DFT (PBEsol) gives Cd<sub>3</sub>Hg<sub>2</sub>ZnTe<sub>6</sub> (P3m1) a lowest optical phonon at the zone centre (negative if imaginary) of 17.05 cm⁻¹.

DFT (PBEsol) gives ReFe (Pmma) (constrained to the MnFe lattice) a mean distance to the nearest neighbour of 2.377 Å and a mean distance from the Re site to its 12 nearest neighbours of 2.428 Å.

BEEF-vdW gives SrScO3 (Pm-3m) a density of states within about 0.2 eV of the Fermi level of 1.008 states/eV per atom.

r2SCAN meta-GGA predicts that Mn2CoPt2Cu3 (Amm2) has a magnetic moment of 1.33 μB/atom.